1. amorphous Ga-Zn-O with Ga:Zn = 1:1, Zn atom (bonded to 4 O at 1.94 to 2.17 Å), no defects, quench #8: r²SCAN with semicore states (remark: such values missed their lab check; a learned potential made the glass) quadrupole coupling C_Q of ⁶⁷Zn 23.1 MHz
2. amorphous Ga-Zn-O with Ga:Zn = 1:5, Zn atom (with a share of the trapped electrons; neighbours O at 1.94, 2.02 and 2.06 Å; nearest metal Zn at 2.38 Å; 2.4 Å from the defect) at interstitial H (charge -1; as a hydroxyl; nearest metals Zn at 2.3 Å, Zn at 2.3 Å, Zn at 2.4 Å, Zn at 2.4 Å and Zn at 2.5 Å): DFT-r2SCAN (remark: such values missed their lab check; a learned potential made the glass; it may ionize in a larger cell; metals trap two of the electrons, and in HSE06 such forms are almost never as stable as charge +1; includes a lasting rearrangement of the glass) quadrupole coupling C_Q of ⁶⁷Zn -15.7 MHz, field-gradient asymmetry η 0.77
3. amorphous In-Zn-O with In:Zn = 1:2, Zn atom (bonded to 4 O; 3.06 Å from the defect) at an O vacancy (charge 0; the missing O was bonded to 2 In and 2 Zn; nearest metals In at 1.8 Å, Zn at 1.8 Å, Zn at 2.5 Å, In at 2.7 Å and Zn at 3.1 Å): LAK on r²SCAN geometries (remark: such values missed their lab check; a learned potential made the glass; the sign means little, as η is near 1) quadrupole coupling C_Q of ⁶⁷Zn -16.3 MHz
4. amorphous In-Zn oxide (In:Zn = 1:5), Zn atom (bonded to 4 O; 3.25 Å from the defect) at an O vacancy holding one H (charge -1; as H on metal; the missing O was bonded to 1 In and 3 Zn; nearest metals Zn at 1.8 Å, Zn at 2.0 Å, Zn at 2.2 Å, In at 2.7 Å and Zn at 3.0 Å): HSE06 on r²SCAN geometries (remark: such values missed their lab check; a learned potential made the glass; it may ionize in a larger cell; metals trap two of the electrons, and in HSE06 such forms are almost never as stable as charge +1; includes a lasting rearrangement of the glass) quadrupole coupling C_Q of ⁶⁷Zn 15.9 MHz
5. a-In–Ga–Zn–O with cation ratio In:Ga:Zn = 2:1:3, Zn atom (bonded to 4 O; 2.31 Å from the defect) at an O vacancy holding two H (charge +2; as one H on metal and a hydroxyl; the missing O was bonded to 4 In; nearest metals In at 2.2 Å, In at 2.2 Å, In at 2.5 Å, Zn at 3.0 Å and In at 3.1 Å): HSE06 on r²SCAN geometries (remark: such values missed their lab check; a learned potential made the glass; includes a lasting rearrangement of the glass) quadrupole coupling C_Q of ⁶⁷Zn 24.2 MHz
6. amorphous In-Zn-O with In:Zn = 1:3, Zn atom (bonded to 4 O; 3.30 Å from the defect) at an O vacancy (charge +2; the missing O was bonded to 1 In and 3 Zn; nearest metals Zn at 2.2 Å, Zn at 2.4 Å, Zn at 2.4 Å, In at 2.6 Å and Zn at 3.1 Å): DFT-r2SCAN (remark: such values missed their lab check; a learned potential made the glass) quadrupole coupling C_Q of ⁶⁷Zn -15.6 MHz, field-gradient asymmetry η 0.73
7. amorphous In-Zn-O with In:Zn = 1:1, Zn atom (bonded to 4 O at 1.92 to 2.06 Å), no defects, quench #6: r²SCAN with semicore states (remark: such values missed their lab check; a learned potential made the glass) quadrupole coupling C_Q of ⁶⁷Zn 21.8 MHz
8. a-In–Ga–Zn–O with cation ratio In:Ga:Zn = 2:1:2, Zn atom (bonded to 3 O; to 4 O without the defect; 2.48 Å from the defect) at an O vacancy holding one H (charge +1; as H on metal; the missing O was bonded to 1 In and 3 Zn; nearest metals Zn at 1.9 Å, Zn at 2.3 Å, Zn at 2.5 Å, In at 2.8 Å and Zn at 3.8 Å): DFT-r2SCAN (remark: such values missed their lab check; a learned potential made the glass) quadrupole coupling C_Q of ⁶⁷Zn 54.9 MHz, field-gradient asymmetry η 0.20
9. a-In–Ga–Zn–O with cation ratio In:Ga:Zn = 5:1:3, Zn atom (bonded to 4 O; 3.49 Å from the defect) at an O vacancy holding one H (charge +1; as H on metal; the missing O was bonded to 1 In, 1 Ga and 1 Zn; nearest metals Ga at 1.7 Å, Zn at 1.8 Å, In at 2.3 Å, Zn at 3.4 Å and In at 3.5 Å): LAK on r²SCAN geometries (remark: such values missed their lab check; a learned potential made the glass) quadrupole coupling C_Q of ⁶⁷Zn -22.9 MHz
10. amorphous In-Ga-Zn oxide (In:Ga:Zn = 3:1:2), Zn atom (bonded to 4 O; 3.84 Å from the defect) at an O vacancy holding two H (charge 0; as two H on metals; the missing O was bonded to 2 In, 1 Ga and 1 Zn; nearest metals In at 2.0 Å, In at 2.2 Å, Ga at 2.3 Å, Zn at 2.8 Å and Ga at 3.3 Å): LAK on r²SCAN geometries (remark: such values missed their lab check; a learned potential made the glass; includes a lasting rearrangement of the glass) quadrupole coupling C_Q of ⁶⁷Zn 38.7 MHz
11. amorphous Ga-Zn oxide (Ga:Zn = 2:1), Zn atom (bonded to 5 O; to 6 O without the defect; 3.60 Å from the defect) at an O vacancy holding one H (charge +1; as H on metal; the missing O was bonded to 3 Ga; nearest metals Ga at 1.7 Å, Ga at 2.1 Å, Ga at 3.0 Å, Ga at 3.0 Å and Zn at 3.1 Å): HSE06 on r²SCAN geometries (remark: such values missed their lab check; a learned potential made the glass) quadrupole coupling C_Q of ⁶⁷Zn 18.6 MHz
12. a-In–Ga–Zn–O with cation ratio In:Ga:Zn = 1:1:2, Zn atom (bonded to 4 O; 2.59 Å from the defect) at interstitial H (charge -1; as H on metal; nearest metals Zn at 1.7 Å, Ga at 1.7 Å, Zn at 2.6 Å, Ga at 3.2 Å and In at 3.3 Å): DFT-r2SCAN (remark: such values missed their lab check; a learned potential made the glass; usually not the lowest form at this charge; includes a lasting rearrangement of the glass) quadrupole coupling C_Q of ⁶⁷Zn 23.1 MHz, field-gradient asymmetry η 0.14
13. amorphous In-Ga-Zn oxide (In:Ga:Zn = 10:1:1), Zn atom (neighbours O at 2.02, 2.05, 2.07, 2.11 and 2.42 Å; H at 1.85 Å; nearest metal Ga at 2.82 Å; 1.85 Å from the defect) at interstitial H (charge -1; as H on metal; nearest metals Zn at 1.9 Å, Ga at 2.0 Å, In at 2.1 Å, In at 3.1 Å and In at 3.1 Å): LAK on r²SCAN geometries (remark: such values missed their lab check; a learned potential made the glass; usually not the lowest form at this charge) quadrupole coupling C_Q of ⁶⁷Zn 17.6 MHz, field-gradient asymmetry η 0.67
14. amorphous In-Zn oxide (In:Zn = 2:1), Zn atom (bonded to 4 O at 1.90 to 2.11 Å), defect-free, quenched sample 7: r²SCAN with semicore states (remark: such values missed their lab check; a learned potential made the glass; the sign means little, as η is near 1) quadrupole coupling C_Q of ⁶⁷Zn 22.7 MHz
15. a-In–Ga–Zn–O with cation ratio In:Ga:Zn = 1:4:1, Zn atom (bonded to 4 O; 3.92 Å from the defect) at interstitial H (charge -1; as a hydroxyl; nearest metals Ga at 2.3 Å, Ga at 2.5 Å, Ga at 2.5 Å, Ga at 2.9 Å and In at 3.3 Å): LAK on r²SCAN geometries (remark: such values missed their lab check; a learned potential made the glass; metals trap two of the electrons, and in HSE06 such forms are almost never as stable as charge +1; includes a lasting rearrangement of the glass) quadrupole coupling C_Q of ⁶⁷Zn -15.1 MHz
16. amorphous Ga-Zn oxide (Ga:Zn = 5:1), Zn atom (bonded to 4 O; 3.64 Å from the defect) at an O vacancy (charge 0; the missing O was bonded to 2 Ga and 1 Zn; nearest metals Ga at 1.2 Å, Ga at 1.6 Å, Zn at 2.5 Å, Ga at 3.1 Å and Ga at 3.3 Å): LAK on r²SCAN geometries (remark: such values missed their lab check; a learned potential made the glass) quadrupole coupling C_Q of ⁶⁷Zn -16.5 MHz